Computed values

- Si6CGe5 (C222), V_Si× (next to 4 Ge), 24-atom simulation cell, with respect to the elemental phases: DFT (LDA) (remark: doubtful: it includes the strain energy of another functional's geometry) formation energy 2.49 eV
- YRhAl4Ge2 (R-3m), Rh_Ge×, 32-atom simulation cell, with respect to the elemental phases: PET-OMAD-S (machine-learned potential) formation energy 0.37 eV
- NbW3S7Se (P3m1), V_S× (site 3 of 7), 36-atom simulation cell, with respect to the elemental phases: PET-OMAD-S (machine-learned potential) (remark: doubtful: it includes the strain energy of another functional's geometry) formation energy 3.54 eV
- In3Ga5Se8 (P3m1), neutral Ga vacancy (site 3 of 5), 64-atom cell, from the pure elements: MACE-MPA-0+D3(BJ) (machine-learned potential) formation energy 1.91 eV
- BaIn2Sb (P4mm), V_Sb×, 32-atom simulation cell, with respect to the elemental phases: PET-OMat-S (machine-learned potential) formation energy 1.43 eV
- PdSnTe4 (P2/m), V_Te× (6-fold site), 24-atom simulation cell, with respect to the elemental phases: DFT (r2SCAN) formation energy 0.90 eV
- Nb2V5Mo5 (C2/m), neutral V-on-Nb antisite, 36-atom cell, from the pure elements: hybrid DFT (HSE06) (remark: doubtful: it includes the strain energy of another functional's geometry) formation energy -0.01 eV
- YScTl2Te4 (P2/m), Tl_Y×, 32-atom simulation cell, with respect to the elemental phases: DFT (r2SCAN) formation energy 4.56 eV
- SrRh4Si3 (P4/mmm), Si_i×, 32-atom simulation cell, with respect to the elemental phases: DFT (PBEsol) formation energy -1.51 eV
- Rh2Te (P31m), neutral Te-on-Rh antisite (4-fold site), 27-atom cell, Rh-rich: DFT (PBEsol) (remark: doubtful: a label or description may not fit the structure that was computed) formation energy 2.10 eV
- Ca2SbAt (R-3m), neutral He interstitial, 28-atom cell, from the pure elements: hybrid DFT (HSE06) (remark: doubtful: it includes the strain energy of another functional's geometry) formation energy 0.58 eV
- Cd2Zn5S5Se2 (R3m), neutral O interstitial, 42-atom cell, from the pure elements: hybrid DFT (HSE06) (remark: doubtful: it includes the strain energy of another functional's geometry) formation energy 0.59 eV
- ScBiFe2O6 (Amm2), Sc_Fe×, 30-atom simulation cell, with respect to the elemental phases: DFT (LDA) (remark: not the ground state; doubtful: it includes the strain energy of another functional's geometry) formation energy -6.29 eV
- Ba3HfFe2O9 (P-3m1), neutral Ba vacancy (site 2 of 2), 30-atom cell, from the pure elements: hybrid DFT (HSE06) (remark: doubtful: it includes the strain energy of another functional's geometry) formation energy 9.53 eV
- La5Ga2Sn (I4/mcm), V_La× (14-fold site), 32-atom simulation cell, with respect to the elemental phases: DFT (PBEsol) formation energy 1.54 eV
- Sr2OsO6 (P-3), V_O×, 27-atom simulation cell, with respect to the elemental phases: DFT (PBEsol) formation energy 1.32 eV
- Ga2Al4N5P (P3m1), N_i×, 36-atom simulation cell, with respect to the elemental phases: rSCAN (remark: doubtful: it includes the strain energy of another functional's geometry) formation energy -0.60 eV
- BaThP2O8 (C2/c), V_P×, 48-atom simulation cell, with respect to the elemental phases: DFT (r2SCAN) (remark: doubtful: the cell isn't fully relaxed) formation energy 12.87 eV
- Zr5Al2Sb (Fmmm), V_Al×, 32-atom simulation cell, with respect to the elemental phases: MS-PBEl formation energy 2.45 eV
- ZrZn3 (P6_3/mmc), Zn_Zr×, Zn-rich limit, 24-atom supercell: DFT (PBEsol) formation energy 0.87 eV
- Ti3InN2 (P6_3/mmc), In_Ti× (6-fold site), 48-atom simulation cell, with respect to the elemental phases: MACE-MPA-0 (machine-learned potential) formation energy 6.12 eV
- Mg3Cd4ZnO8 (Pmm2), neutral O vacancy (next to 1 Cd and 5 Mg), 32-atom cell, from the pure elements: DFT (r2SCAN) formation energy 5.16 eV
- Sb6STe8, neutral S-on-Sb antisite (site 3 of 3) in a sheet, 30-atom cell, from the pure elements: DFT (PBEsol) formation energy 1.48 eV
- ordered PtS0.5Se1.5, S_Pt× (next to 1 S and 5 Se) in a sheet, 24-atom simulation cell, with respect to the elemental phases: DFT (PBEsol) formation energy 2.02 eV
- In4AlP4Sb (Cm), V_In× (site 1 of 4), 30-atom simulation cell, with respect to the elemental phases: DFT (LDA) (remark: doubtful: it includes the strain energy of another functional's geometry) formation energy 4.18 eV
- Hf8C3N3S2 (P-3m1), neutral C-on-S antisite, 48-atom cell, from the pure elements: r2SCAN+D3(BJ) (remark: doubtful) formation energy 2.12 eV
- ordered CdSe0.25Te0.75 (Pm), Cd_Te× (site 3 of 6), 32-atom simulation cell, with respect to the elemental phases: r2SCAN+D3(BJ) formation energy 3.24 eV
- TaWS3Se, V_S× (site 2 of 3) in a sheet, 36-atom simulation cell, with respect to the elemental phases: hybrid DFT (HSE06) (remark: doubtful: it includes the strain energy of another functional's geometry) formation energy 2.88 eV
- K3Ir2O6 (R-3), neutral Ir vacancy (site 2 of 3), 44-atom cell, from the pure elements: TM (remark: doubtful: it includes the strain energy of another functional's geometry) formation energy 2.96 eV
- MgLa3O (Pm-3m), V_Mg×, 40-atom simulation cell, with respect to the elemental phases: hybrid DFT (HSE06) (remark: doubtful: it includes the strain energy of another functional's geometry) formation energy 2.19 eV
- Y8IrZn2 (P-1), Y_Zn×, 33-atom simulation cell, with respect to the elemental phases: BEEF-vdW (remark: doubtful: it includes the strain energy of another functional's geometry) formation energy 1.66 eV
- Sc4GeTeSe2 (P2/m), neutral Se vacancy (site 2 of 2), 32-atom cell, from the pure elements: SOGGA11 (remark: doubtful: it includes the strain energy of another functional's geometry) formation energy 3.72 eV